Q: What does GGA-PBE give for Nb2TaP3 (space group P-3m1)?
A: The density of states within about 0.2 eV of the Fermi level is 0.728 states/eV per atom.

Q: What does GGA-PBEsol give for PdAg2H4 (space group I4/mmm)?
A: The density of states within about 0.2 eV of the Fermi level is 0.059 states/eV per atom.

Task: estimate the GGA-PBE result for Mn (space group Im-3m).
Answer: density of states within about 0.2 eV of the Fermi level 2.191 states/eV per atom and mean Fermi velocity 3.119 10⁵ m/s

Task: estimate the WC result for Zn2PBr (space group P-6m2).
Answer: density of states within about 0.2 eV of the Fermi level 0.155 states/eV per atom and mean Fermi velocity 3.416 10⁵ m/s

Task: estimate the GGA-PBE result for a sheet of TiSSe.
Answer: density of states within about 0.2 eV of the Fermi level 0.225 states/eV per atom

Q: What does r²SCAN give for Pt2Ni3Ge2Si3 (space group P3m1) (at 3 GPa)?
A: The density of states within about 0.2 eV of the Fermi level is 0.417 states/eV per atom.

Task: estimate the LAK result for GeHf2C2Sn (space group P3m1).
Answer: density of states within about 0.2 eV of the Fermi level 0.256 states/eV per atom

Task: estimate the TPSS result for WP (space group P-6m2) ((0001) plane strained biaxially by -1.5%).
Answer: density of states within about 0.2 eV of the Fermi level 0.359 states/eV per atom and mean Fermi velocity 7.213 10⁵ m/s

Q: What does DFT-LDA give for VHfN2 (space group P-6m2)?
A: The density of states within about 0.2 eV of the Fermi level is 0.403 states/eV per atom.

Task: estimate the GGA-PBE result for MoCo3GeSi3 (space group R3) (at 2 GPa).
Answer: density of states within about 0.2 eV of the Fermi level 0.765 states/eV per atom

Q: What does r²SCAN give for Y2AlSi2 (space group Immm)?
A: The density of states within about 0.2 eV of the Fermi level is 0.444 states/eV per atom.

Q: What does MS2 give for Mo3TiCN3 (space group P3m1) ([1-100]–[0001] shear strain: +1.12%)?
A: The density of states within about 0.2 eV of the Fermi level is 0.311 states/eV per atom.

Q: What does GGA-PBEsol give for CoTi (space group Pm-3m) (remark: not the ground state)?
A: The density of states within about 0.2 eV of the Fermi level is 1.066 states/eV per atom, the mean Fermi velocity is 3.224 10⁵ m/s and the largest spin moment on one atom is 0.750 μB.

Q: What does GGA-PBE give for Cr (space group Im-3m) (remark: doubtful)?
A: The density of states within about 0.2 eV of the Fermi level is 0.709 states/eV per atom, the mean Fermi velocity is 5.212 10⁵ m/s, the Drude plasma energy (mean over directions) is 7.077 eV and the resistivity times mean free path, ρλ (mean over directions) is 5.918 10⁻¹⁶ Ω m².

Task: estimate the r²SCAN result for In5IrLa (space group P4/mmm).
Answer: density of states within about 0.2 eV of the Fermi level 0.304 states/eV per atom

Q: What does vdW-DF-cx give for VAlTe4 (space group P-6m2)?
A: The density of states within about 0.2 eV of the Fermi level is 0.586 states/eV per atom, the spin polarisation near the Fermi level is -29.99 % and the largest spin moment on one atom is 0.855 μB.